Calculated properties

Formula, Case, Method, Remark, Mixing enthalpy ΔH_mix with respect to MoTe2 and WTe2 in the same 2D structure [meV atom⁻¹]
ordered Mo0.25W0.75Te2, sheet, DFT-PBEsol, doubtful: the cell and its end members may not have kept one structure, -0.833
MoWTe4, sheet, revPBE, doubtful: it includes the strain energy of another functional's geometry, -0.489